Q: What does WC give for a neutral N-site vacancy in V2ZnN [R-3m, no. 166] (28-site supercell, all Δμ = 0 relative to the elemental phases) (remark: doubtful: it includes the strain energy of another functional's geometry)?
A: The defect formation energy is 3.83 eV.